Formula & Symmetry & Case & Theory & Mean atomic volume [A^3/atom] \\
\hline
Cu2W4O11Te2 & Ccce & - & r²SCAN & 16.0 \\
O6 Rb1 W2 & Cmmm & - & r²SCAN & 14.7 \\
C5 Mo3 Zr2 & P6$_3$/mmc & - & r²SCAN & 11.2 \\
Al16 Cu1 Pd6 Sc6 & Fm$\bar{3}$m & - & r²SCAN & 16.4 \\
Li8HgSn11Br32 & C2/m & - & HSEsol & 31.2 \\
C6 Nb12 Si5 Sn1 & P$\bar{6}$2m & - & r²SCAN & 14.2 \\
Cu2 Hg1 S2 Sn1 Te2 & C2 & - & r2SCAN+rVV10 & 25.1 \\
N8 Sc4 Ti3 W1 & Pmmn & - & r²SCAN & 10.3 \\
SrAg2O2 & I41/amd & - & r²SCAN & 16.7 \\
Be2 O8 Ti3 & Cmce & - & r²SCAN & 9.4 \\
WNi2P4 & P-6m2 & - & r²SCAN & 13.9 \\
As6 Y5 & R$\bar{3}$m & no spin & r²SCAN & 24.1 \\
As1 N3 Th3 & P4$_2$/mnm & - & r2SCANh & 20.7 \\
Fe8 Ge12 O48 Sm9 & P1 & - & r2SCAN+U & 12.6 \\
Ag1 B3 O5 & P2$_1$2$_1$2 & - & HSE06 & 10.1 \\
Mg22 Sn1 Te24 & Amm2 & - & r²SCAN & 34.2 \\
As1 C4 Hf1 Nb2 Ti2 & P6$_3$/mmc & - & GGA-PBEsol & 12.0 \\
C8 Nb3 Sc6 & P$\bar{3}$1m & - & r²SCAN & 12.8 \\
Co2 Ga3 Mn1 & P$\bar{3}$m1 & - & r²SCAN & 12.5 \\
Ba3 O7 Te2 & C2/c & - & PBE0 & 18.1 \\
Cu1 Se4 Tl2 V1 & C222$_1$ & - & r2SCAN+rVV10 & 25.7 \\
Hf1 Te4 & P2$_1$/m & - & r2SCAN+D4 & 33.8 \\
F2 O4 Sn1 Te1 & P2$_1$ & no spin & r2SCAN+rVV10 & 12.1 \\
Ba5 F36 Ge1 K7 Li5 Zn6 & Cm & - & r²SCAN & 13.5 \\